Q: What does r²SCAN give for an O atom (bonded to 4 Zn; 2.97 Å from the defect) at an O vacancy holding one H (charge +1; as H on metal; the missing O was bonded to 1 In and 2 Zn; nearest metals Zn at 1.8 Å, In at 2.0 Å, Zn at 2.6 Å, Zn at 3.4 Å and Zn at 3.4 Å) in a-InGaZnO (In:Ga:Zn = 2:1:3) (remark: not checked against measurements; a learned potential made the glass; without the cell's charged background, about 0.2 eV higher per unit of positive charge; with the core hole its sign may differ)?
A: The initial-state O 1s binding-energy shift (relative to its element's mean in the defect-free film) is 0.18 eV and the initial-state O 1s binding-energy shift (relative to the same atom without the defect) is 0.23 eV.

Task: estimate the r²SCAN result for an O atom (bonded to 2 In, 1 Ga and 1 Zn; 3.88 Å from the defect) at interstitial H (charge -1; as a hydroxyl; nearest metals Ga at 2.4 Å, Zn at 2.5 Å, Ga at 2.8 Å, In at 2.8 Å and Zn at 3.0 Å) in a-InGaZnO (In:Ga:Zn = 1:4:1) (remark: not checked against measurements; a learned potential made the glass; metals trap two of the electrons, and in HSE06 such forms are almost never as stable as charge +1; without the cell's charged background, about 0.2 eV higher per unit of positive charge; with the core hole its sign may differ).
Answer: initial-state O 1s binding-energy shift (relative to its element's mean in the defect-free film) -0.01 eV and initial-state O 1s binding-energy shift (relative to the same atom without the defect) 0.01 eV

Q: What does r²SCAN give for an O atom (bonded to 3 Ga; 3.41 Å from the defect) at interstitial H (charge -1; as H on metal; nearest metals Zn at 1.6 Å, Zn at 1.7 Å, Zn at 2.8 Å, Ga at 3.0 Å and Zn at 3.1 Å) in amorphous GaZnO_x (Ga/Zn = 2/1) (remark: not checked against measurements; a learned potential made the glass; usually not the lowest form at this charge; without the cell's charged background, about 0.2 eV higher per unit of positive charge; with the core hole its sign may differ)?
A: The initial-state O 1s binding-energy shift (relative to its element's mean in the defect-free film) is 0.68 eV and the initial-state O 1s binding-energy shift (relative to the same atom without the defect) is 0.01 eV.

Q: What does r²SCAN give for an O atom (bonded to 1 In and 2 Ga; 3.39 Å from the defect) at an O vacancy with one H 2.9 Å away (charge -1; as H on metal; the missing O was bonded to 1 In and 2 Ga; the metals nearest to the vacant site are Ga at 1.4 Å, Ga at 1.6 Å, In at 2.2 Å, Ga at 2.8 Å and Ga at 3.5 Å) in amorphous In-Ga-Zn oxide (In:Ga:Zn = 2:3:1) (remark: not checked against measurements; a learned potential made the glass; metals trap two of the electrons, and in HSE06 such forms are almost never as stable as charge +1; without the cell's charged background, about 0.2 eV higher per unit of positive charge; with the core hole its sign may differ)?
A: The initial-state O 1s binding-energy shift (relative to its element's mean in the defect-free film) is 0.17 eV and the initial-state O 1s binding-energy shift (relative to the same atom without the defect) is 0.00 eV.

Q: What does r²SCAN give for an O atom (bonded to 3 In and 1 Zn; 3.74 Å from the defect) at interstitial H (charge -1; as H on metal; nearest metals In at 1.8 Å, Zn at 1.9 Å, In at 2.8 Å, Zn at 2.9 Å and In at 2.9 Å) in amorphous InZnO_x (In/Zn = 5/1) (remark: not checked against measurements; a learned potential made the glass; usually not the lowest form at this charge; without the cell's charged background, about 0.2 eV higher per unit of positive charge; with the core hole its sign may differ)?
A: The initial-state O 1s binding-energy shift (relative to its element's mean in the defect-free film) is -0.17 eV and the initial-state O 1s binding-energy shift (relative to the same atom without the defect) is 0.00 eV.

Task: estimate the r²SCAN result for an O atom (bonded to 4 Zn; 3.13 Å from the defect) at an O vacancy (charge +2; the missing O was bonded to 2 Ga and 2 Zn; nearest metals Ga at 1.9 Å, Zn at 2.2 Å, Zn at 2.3 Å, Ga at 3.3 Å and Zn at 3.6 Å) in amorphous GaZnO_x (Ga/Zn = 1/1) (remark: not checked against measurements; a learned potential made the glass; includes a lasting rearrangement of the glass; without the cell's charged background, about 0.2 eV higher per unit of positive charge; with the core hole its sign may differ).
Answer: initial-state O 1s binding-energy shift (relative to its element's mean in the defect-free film) 0.04 eV and initial-state O 1s binding-energy shift (relative to the same atom without the defect) 0.20 eV

Task: estimate the r²SCAN result for an O atom (neighbours Ga at 1.81 Å (which has 4 O), Zn at 1.99 Å (4 O), In at 2.17 Å (5 O); 2.47 Å from the defect) at an O vacancy (charge +2; the missing O was bonded to 2 In, 1 Ga and 1 Zn; nearest metals Zn at 2.3 Å, In at 2.5 Å, In at 2.7 Å, Ga at 2.9 Å and In at 3.1 Å) in a-InGaZnO (In:Ga:Zn = 3:1:1) (remark: not checked against measurements; a learned potential made the glass; without the cell's charged background, about 0.2 eV higher per unit of positive charge; with the core hole its sign may differ).
Answer: initial-state O 1s binding-energy shift (relative to its element's mean in the defect-free film) 0.26 eV and initial-state O 1s binding-energy shift (relative to the same atom without the defect) 0.43 eV

Q: What does r²SCAN give for an O atom (bonded to 2 In and 2 Ga; 3.32 Å from the defect) at an O vacancy holding one H (charge +1; as H on metal; the missing O was bonded to 1 In, 1 Ga and 1 Zn; nearest metals Ga at 1.8 Å, In at 2.1 Å, Zn at 2.3 Å, Ga at 3.1 Å and In at 3.7 Å) in a-InGaZnO (In:Ga:Zn = 3:2:1) (remark: not checked against measurements; a learned potential made the glass; without the cell's charged background, about 0.2 eV higher per unit of positive charge; with the core hole its sign may differ)?
A: The initial-state O 1s binding-energy shift (relative to its element's mean in the defect-free film) is 0.61 eV and the initial-state O 1s binding-energy shift (relative to the same atom without the defect) is 0.29 eV.

Task: estimate the r²SCAN result for an O atom (bonded to 3 Ga; 2.63 Å from the defect) at an O vacancy holding one H (charge +1; as H on metal; the missing O was bonded to 3 Ga; nearest metals Ga at 1.7 Å, Ga at 1.8 Å, Ga at 2.6 Å, Ga at 3.3 Å and Ga at 3.4 Å) in amorphous Ga-Zn oxide (Ga:Zn = 5:1) (remark: not checked against measurements; a learned potential made the glass; includes a lasting rearrangement of the glass; without the cell's charged background, about 0.2 eV higher per unit of positive charge; with the core hole its sign may differ).
Answer: initial-state O 1s binding-energy shift (relative to its element's mean in the defect-free film) 0.26 eV and initial-state O 1s binding-energy shift (relative to the same atom without the defect) 0.28 eV

Task: estimate the r²SCAN result for an O atom (bonded to 4 In; 3.68 Å from the defect) at interstitial H (charge -1; as H on metal; nearest metals In at 1.9 Å, In at 2.2 Å, Ga at 2.9 Å, Zn at 2.9 Å and In at 3.1 Å) in a-InGaZnO (In:Ga:Zn = 10:1:1) (remark: not checked against measurements; a learned potential made the glass; usually not the lowest form at this charge; without the cell's charged background, about 0.2 eV higher per unit of positive charge; with the core hole its sign may differ).
Answer: initial-state O 1s binding-energy shift (relative to its element's mean in the defect-free film) 0.07 eV and initial-state O 1s binding-energy shift (relative to the same atom without the defect) 0.08 eV

Task: estimate the r²SCAN result for an O atom (bonded to 3 Ga; to 3 Ga and 1 Zn without the defect; 2.34 Å from the defect) at an O vacancy (charge 0; the missing O was bonded to 1 Ga and 3 Zn; nearest metals Zn at 1.5 Å, Ga at 2.2 Å, Zn at 2.4 Å, Zn at 2.6 Å and Ga at 3.1 Å) in a-InGaZnO (In:Ga:Zn = 1:3:6) (remark: not checked against measurements; a learned potential made the glass; it may ionize in a larger cell; with the core hole its sign may differ).
Answer: initial-state O 1s binding-energy shift (relative to its element's mean in the defect-free film) 0.80 eV and initial-state O 1s binding-energy shift (relative to the same atom without the defect) -0.07 eV

Task: estimate the r²SCAN result for an O atom (bonded to 3 In and 1 Ga; 2.97 Å from the defect) at an O vacancy holding one H (charge -1; as H on metal; the missing O was bonded to 2 Ga; nearest metals Ga at 1.4 Å, Ga at 1.7 Å, Ga at 2.6 Å, In at 2.9 Å and In at 3.5 Å) in amorphous InGaO_x (In/Ga = 1/2) (remark: not checked against measurements; a learned potential made the glass; metals trap two of the electrons, and in HSE06 such forms are almost never as stable as charge +1; without the cell's charged background, about 0.2 eV higher per unit of positive charge; with the core hole its sign may differ).
Answer: initial-state O 1s binding-energy shift (relative to its element's mean in the defect-free film) -0.28 eV and initial-state O 1s binding-energy shift (relative to the same atom without the defect) -0.13 eV